Simulation summary

- Rb3Nb(O2)4 (rubidium tetraperoxoniobate) [I-42m, no. 121]: DFT (r2SCAN) formation energy -1.53 eV per atom
- ZrF3 (zirconium(III) fluoride) [P4/ncc, no. 130]: DFT (r2SCAN) formation energy -3.72 eV per atom [lab value: ZrF3 (phase not stated): formation enthalpy = -1441.6 kJ/mol]
- AlGa2Ru2 [I4/mmm, no. 139]: DFT (r2SCAN) formation energy -0.49 eV per atom
- GaHfS4Cl [Pmmn]: r²SCAN+rVV10 formation energy -1.19 eV per atom